Computed values

| Compound | Space group | Case | Method | Remark | Result |
|---|---|---|---|---|---|
| β-Si$_{3}$N$_{4}$(0001) surface with 6.0 NH$_{2}$ and 6.0 NH groups per nm² | - | etch step (*N)2SiF2 + NH3(g) → (*N)SiF2(NH2) + *NH (NH3 breaking the Si-N back bond; once the site has reacted with 1 HF; the site also has a dative bond to *NH2), in-plane supercell area: 1.50 nm2 | ωB97M-V//r²SCAN+rVV10 | not checked against measurements | binding energy of the reactant on the surface before reaction (negative if bound) -0.42 eV |
| Ti | P63/mmc | randomly placed interstitial B atoms, 3.1 per 100 lattice sites | LDA on PBEsol geometries | - | density of states at the Fermi level 0.95 states/(eV atom) |
| hydroxylated m-ZrO$_{2}$($\bar{1}$11) slab carrying 4.5 bridging OH per nm² | - | reaction [C5H13O2Si]* + HfCl4 → Cl* + [C5H13O2Si]HfCl3* at a full inhibitor layer of trimethoxy(propyl)silane (bound by Si(nPr)(OMe)3 + H* → SiC5H13O2* + CH4O; 2.3 per nm²), 10 Pa gas pressure, 1.33 nm² cell | transition-state theory on r²SCAN+rVV10 | not checked against measurements; from a constrained structure, not a true saddle; in the adsorbed product the ligand only bridges to the surface; other bonds change too; the constraint may raise the top; the product can fall back, so it assumes a further step that takes 1 s; with estimated vibrations | log10 of the net rate per site in s⁻¹ at 150 °C, for this reaction in the absence of competing ones -10.8; log10 of the net rate per site in s⁻¹ at 250 °C, for this reaction in the absence of competing ones -11.4; log10 of the net rate per site in s⁻¹ at 350 °C, for this reaction in the absence of competing ones -11.9 |
| amorphous indium gallium zinc oxide with an atomic ratio of In:Ga:Zn = 2:1:1 | - | In atom (bonded to 6 O; to 7 O without the defect; 3.61 Å from the defect) at an O vacancy (charge 0; the missing O was bonded to 3 In and 1 Zn; nearest metals Zn at 1.8 Å, In at 1.9 Å, In at 2.1 Å, In at 2.2 Å and In at 3.6 Å) | HSE06 on r²SCAN geometries | such values missed their lab check, which had only other elements; a learned potential made the glass; includes a lasting rearrangement of the glass | C_Q (e²qQ/h) of ¹¹⁵In -170 MHz |
| pristine Cu(111) | - | surface Cu atom (bonded to 9 Cu, and to C and Fe of the adsorbate; level with the adsorbate-free surface's top heavy atom; one of 2 alike) beside reacted Fe(CO)5 (split into C4FeO4 (on Cu) and CO (on Cu)), surface coverage 1.14 nm⁻² | r²SCAN+rVV10 | other products may be lower | min. Cu-Cu bond distance 2.50 Å; maximum bond distance r$_{max}$(Cu–Cu) 2.59 Å; surface–adsorbate Cu–C bond length 2.11 Å; surface–adsorbate Cu–Fe bond length 2.49 Å |
| the reaction MoO2I2* → MoOI2* + O* on Mo(111) | - | - | harmonic transition-state theory on optB88-vdW//rev-vdW-DF2 | the same calculation in rev-vdW-DF2 missed its lab check on barriers; a bond is so stretched that an adsorbate may be little more than its pieces; it probably has a faster way to split | log10 k$_{fwd}$ (s⁻¹) at 200 °C 6.3; log10 k$_{fwd}$ (s⁻¹) at 300 °C 7.5; log10 k$_{fwd}$ (s⁻¹) at 400 °C 8.3 |
| Ta | P4$_{2}$/mnm, no. 136 | ruthenium interstitial (Ru$_\text{i}$) | PBEsol on r²SCAN geometries | not checked against measurements | heat of solution of Ru from bulk ruthenium 2.13 eV |
| clean (110) surface of NiAl | - | Ga atom (bonded to 3 C, and to Ni and 2 Al of the surface) of intact adsorbed GaEt3, surface coverage 1.08 nm⁻² | PBEsol ΔSCF on r²SCAN+rVV10 geometries | not checked against measurements; at best metastable, as a reacted form is lower | core-level Ga 2p3/2 binding-energy shift (relative to Ga bonded to 3 C in gaseous GaEt3, after adding the adsorbate-free surface's work function) -1.90 eV |
| substitutional N on the O site in amorphous Ga-Zn-O (Ga:Zn = 5:1) | - | O site, d(Ga–O) = 1.82, 1.84, 1.95 Å in the defect-free cell | HSE06 (relaxed in HSE06) | a learned potential made the glass; not checked against measurements, and a related check on crystals missed; the RPA puts such levels lower in energy; one site in one model; may include the glass's own relaxation; includes a lasting rearrangement of the glass | E$_{c}$ − ε(+/-) 0.80 eV |
| baddeleyite-type TiO2 | - | fully optimized at 0 GPa | LDA | not checked against measurements; the baddeleyite-type cell is probably only metastable; these methods wrongly put other TiO2 phases below rutile; the baddeleyite-type cell's phonons weren't tested | energy difference ΔE relative to the rutile structure -42.7 meV per formula unit |
| magnesium- and titanium-codoped wurtzite AlN, with 8.33% and 8.33% of cation sites occupied, respectively | - | (0001) film, in-plane biaxial strain -2%, a single quasi-random Al$_{40}$Mg$_{4}$Ti$_{4}$N$_{48}$ configuration | r²SCAN+rVV10 | - | effective coordination number (ECN) of Al 4.0; average first-shell bond length of Al 1.873 Å; effective coordination number (ECN) of Mg 4.0; average first-shell bond length of Mg 2.018 Å; effective coordination number (ECN) of Ti 4.0; average first-shell bond length of Ti 1.907 Å |
| amorphous indium-gallium oxide (1:1 In:Ga) | - | In atom (with a share of the trapped electrons; neighbours O at 2.15, 2.19, 2.20, 2.20 and 2.50 Å; nearest metal In at 2.78 Å; 3.6 Å from the defect) at interstitial H (charge -1; as a hydroxyl; nearest metals Ga at 2.5 Å, In at 2.7 Å, Ga at 2.8 Å, In at 3.1 Å and Ga at 3.3 Å) | r²SCAN ΔSCF | not checked against measurements; a learned potential made the glass; it may ionize in a larger cell; metals trap two of the electrons, and in HSE06 such forms are almost never as stable as charge +1; includes a lasting rearrangement of the glass; without the cell's charged background, about 0.2 eV higher per unit of positive charge | In 3d chemical shift in binding energy, referenced to the average of all In sites in the defect-free film -0.60 eV |
| a-SiO$_{2}$ after densification | - | one Ne atom, at the bottleneck of one simulation cell, within a ring of 8 Si and 8 O, centered 2 Å from the nearest atom of the unperturbed glass, shortest contact Ne···O 2.31 Å | transition-state theory on r²SCAN+rVV10 | not checked against measurements; the glass is a bond-switching model; uncertain by an order of magnitude or more; a real film may be far more permeable | log₁₀ gas permeability in mol·m/(m²·s·Pa), that cell, dilute limit, 25 °C -22.3; log₁₀ gas permeability in mol·m/(m²·s·Pa), that cell, dilute limit, 200 °C -19.1; log₁₀ gas permeability in mol·m/(m²·s·Pa), that cell, dilute limit, 400 °C -17.6; log₁₀ gas permeability in mol·m/(m²·s·Pa), that cell, dilute limit, 900 °C -15.9 |
| pristine Si-terminated (100) surface of MnP-type PtSi | - | terminated with the top layer 0.81 Å above the next ((Si)) layer, (1×1) surface cell | PBEsol + Boltzmann transport | the same calculation in r2SCAN missed its lab check on pure metals | diffuse scattering fraction 1 - p (0 for specular scattering) 0.214; surface-scattering contribution to the resistivity–thickness product per surface, thick-film limit, averaged over current directions 6.43 μΩ cm nm; (ρ − ρ$_{bulk}$)·d per surface of a thick film, current parallel to [010] 10.09 μΩ cm nm; (ρ − ρ$_{bulk}$)·d per surface of a thick film, current parallel to [001] 2.66 μΩ cm nm; diffuse fraction (1 − p) for the unrelaxed atomic positions, 0 for mirror-like reflection 0.245; surface-scattering contribution to the resistivity–thickness product per surface, thick-film limit, for fully diffuse scattering (p = 0) 30.10 μΩ cm nm |
| B1-phase AlN with Lu occupying 25% of cation sites | - | zero pressure, one Al$_{36}$Lu$_{12}$N$_{48}$ SQS | HSE06 on r²SCAN+rVV10 geometries | the same calculation in r2SCAN+rVV10 missed its lab check | energy referenced to the wurtzite polymorph 308.6 meV per formula unit |
| unsupported (101) nanosheet comprising 8 cationic layers of orthorhombic Pca21-HfO$_{2}$ | - | c as the polar axis, O exchanged for F on the negative surface and F⁻ adsorbed on the positive surface, 3 of each per 1×2 cell of area 73 Å² | r²SCAN+rVV10 | not checked against measurements | E$_{rel}$ of the parent crystal (reference: bulk monoclinic P21/c) 44.8 meV per cation; vacuum-level shift on going from the negatively to the positively polarised face 1.24 eV; change in ionization potential relative to the bare film (from the bulk VBM, averaged over both surfaces) 1.00 eV |
| amorphous Ta$_{2}$O$_{5}$ with 4.7 OH/nm² | - | reaction O-H* + Ru(tmm)(CO)3 → O-Ru(CO)3(tmm·H)* (Ru(tmm)(CO)3 = tricarbonyl(trimethylenemethane)ruthenium) at a full inhibitor layer of ethanol (bound by EtOH + OH* → C2H5O* + H2O; 4.7 per nm²), less one molecule per cell,, 1.27 nm² periodic slab model | rev-vdW-DF2//r²SCAN+rVV10 | not checked against measurements; one patch of a glass that a learned potential made; the slab has a lower form | apparent barrier (transition state vs. separated reactants) 0.78 eV; transition-state energy relative to the adsorbed state 1.32 eV; ΔE‡ shift of the TS level by the inhibitor (inhibited − uninhibited, best site on each) 0.45 eV; reaction energy to the adsorbed products, relative to the separated reactants -0.55 eV |
| gaseous Si2 | - | name: disilicon | binary-encounter-Bethe (BEB) theory on Hartree-Fock orbitals with an ωB97M-V threshold | not checked against measurements | total electron-impact ionization cross section at 8 eV 0.0650 Å²; total electron-impact ionization cross section at 10 eV 1.30 Å²; total electron-impact ionization cross section at 12 eV 2.63 Å²; total electron-impact ionization cross section at 15 eV 4.43 Å²; total electron-impact ionization cross section at 20 eV 6.53 Å²; total electron-impact ionization cross section at 30 eV 8.53 Å² |
| gaseous CaH2⁺ | - | doublet, rearranged, cation of: calcium dihydride | ωB97X-D3(BJ) | - | zero-point vibrational energy 0.314 eV |
| H-terminated Si(100)-(2×1) (one H per dimer atom) | - | etch step (*O)(*Si)(*SiH)SiF + HF(g) + H2O(g) → (*Si)(*SiH)SiF2···*OH + H2O(g) (HF adding across the Si-O back bond, with H2O as the proton's relay; O inserted in one of its back bonds), lateral cell size: 1.18 nm² | r²SCAN+rVV10 | its k-points omit Γ, so the gap may be too wide | bottom of the slab's unoccupied states relative to vacuum at the end of the step, with any evolved gas removed -3.78 eV |
| fcc Rh(111) – a-TaN – fcc Rh(111) junction, a-TaN melt-quenched and about 15 Å thick | - | lowest-energy of 3 small models, layers bottom-up, close-packed directions parallel, leads aligned | r²SCAN | a learned potential made the glass | mean Bader partial charge of Ta in the interlayer 1.85 e; mean Bader partial charge of N in the interlayer -1.66 e |
| ZnSe | - | nitrogen-hydrogen pair (N$_\text{Se}$–H$_\text{i}$), charge 0, C3v symmetry, local vibrational mode: the 4th highest of 4 | r²SCAN | - | Δω$_{harm}$ (H→D at the defect) -10.0 cm-1; H/D wavenumber ratio in the harmonic approximation on deuteration of the defect 1.026; harmonic wavenumber shift Δν for ¹⁵N-for-¹⁴N substitution at the defect's nitrogen atom -10.3 cm-1 |
| substrate-free film of 8 cation planes cut parallel to (100) from a halite-type MgO crystal (Fm-3m) | - | 2×2 periodicity, peroxide formed by adding 1 O to each face per 35 Å² cell | one-shot HSE06 on r²SCAN+rVV10 orbitals and geometries | not checked against measurements; the k-mesh can miss a band edge | ionisation energy I (mean of top and bottom faces) 6.81 eV; E$_{vac}$ − E$_{CBM}$ averaged over both faces 1.38 eV; theoretical E$_{g}$ (counting any surface states) 5.43 eV |
| bare W(110) surface | - | reaction AlMe2(OiPr) → AlC4H10O* + CH3* (AlMe2(OiPr) = isopropoxodimethylaluminium) at a full inhibitor layer of aniline (bound by aniline → C6H6N* + ½ H2; 2.0 per nm²), less one molecule per cell,, 10 Pa gas pressure, 1.48 nm² cell | transition-state theory on rev-vdW-DF2//r²SCAN+rVV10 | not checked against measurements; from a constrained structure, not a true saddle; the product can fall back, so it assumes a further step that takes 1 s; with estimated vibrations | log10 of the net rate per site in s⁻¹ at 150 °C, for this reaction in the absence of competing ones 4.3; log10 of the net rate per site in s⁻¹ at 250 °C, for this reaction in the absence of competing ones 4.1; log10 of the net rate per site in s⁻¹ at 350 °C, for this reaction in the absence of competing ones 3.7 |